DFT results

| compound | space group | system | theory | result |
|---|---|---|---|---|
| cementite (Fe3C) | Pnma | +2% uniaxial strain along [001] | DFT (PBE) | DOS within ~0.4 eV of E_F 0.859 states/eV per atom; degree of spin polarisation around E_F -21.86 %; maximum local spin moment 2.000 μ_B; elastic strain energy 2.290 meV per atom; axial stress under uniaxial loading (tensile positive) 4.107 GPa |
| κ-Hf9W4S | - | - | DFT (PBEsol) | DOS within ~0.4 eV of E_F 0.829 states/eV per atom |